DFT results

4H-SiC, interstitial platinum atom, spin state with total moment 1 μB for defect charge +1 and 0 μB for defect charge 0 by r²SCAN (remark: this method missed its lab check) → transition level above valence band (+1/0) 0.72 eV, transition level below conduction band (+1/0) 1.89 eV
HfO2 (space group Pca21), interstitial Ar by r²SCAN with HSE06 band edges (remark: the carriers may be the host's own; a lower state may be missing; a charge may not be stable; the host's gap may be too narrow; the carriers probably lie mostly on the host's atoms) → transition level above valence band (0/-1) 4.99 eV, transition level below conduction band (0/-1) 1.10 eV, transition level above valence band (-1/-2) 5.02 eV, transition level below conduction band (-1/-2) 1.06 eV
β-Si3N4, carbon substitutional on silicon next to an interstitial hydrogen atom, spin state with total moment 0 μB for defect charge +1 and 1 μB for defect charge 0 by DD-r²SCAN (remark: one charge is never the lowest (negative U)) → transition level above valence band (+1/0) 3.38 eV, transition level below conduction band (+1/0) 3.57 eV
Pd-for-Mo substitution in a freestanding 2H-phase MoS2 monolayer by dielectric-dependent range-separated hybrid r²SCAN (remark: such values missed their lab check) → transition level above valence band (+2/+1) -0.16 eV, transition level below conduction band (+2/+1) 2.92 eV, transition level relative to the vacuum level (+2/+1) -6.82 eV, transition level above valence band (+1/0) 0.81 eV, transition level below conduction band (+1/0) 1.94 eV, transition level relative to the vacuum level (+1/0) -5.85 eV
ZnInGaO4 (space group R3m), W on Zn's site by HSE06 (remark: spin-orbit coupling matters here, and is left out; less sure for a partly filled d or f shell; the host's gap may be too narrow) → transition level above valence band (+4/+3) 2.20 eV, transition level below conduction band (+4/+3) 0.84 eV, transition level above valence band (+3/+2) 2.57 eV, transition level below conduction band (+3/+2) 0.46 eV
cristobalite-like GeSe2 (space group I-42d), interstitial F by G0W0 from r²SCAN + r²SCAN+rVV10 relaxation energies (remark: a lower state may be missing; not converged with the cell's size; not checked against measurements) → transition level above valence band (+1/-1) 1.09 eV
α-quartz SiO2, arsenic substitutional on oxygen, minimum-energy configuration at every charge state by r²SCAN (remark: not checked against measurements) → transition level above valence band (0/-1) 4.29 eV, pressure coefficient of the transition level's height above the valence band (0/-1) 33 meV/GPa, pressure coefficient of the transition level's depth below the conduction band (0/-1) 60 meV/GPa
monoclinic ZrO2, ruthenium substitutional on zirconium by HSE06 (remark: less sure for a partly filled d or f shell; the host's gap may be too narrow) → transition level above valence band (-1/-2) 3.97 eV, transition level below conduction band (-1/-2) 1.29 eV